DFT results

amorphous HfO2 with 6.7 OH per nm², reaction O-H* + CoCp(CO)2 → O-Co(CO)2* + CpH (CoCp(CO)2 = dicarbonyl(cyclopentadienyl)cobalt), 1.19 nm² cell by ωB97M-V//r2SCAN+rVV10 (remark: not checked against measurements; one patch of a glass that a learned potential made; other bonds change too) -> reaction energy (from the separated reactants to the adsorbed products) 0.50 eV, reaction energy (from the separated reactants to the separated products) 0.57 eV, desorption energy of the gaseous product 0.07 eV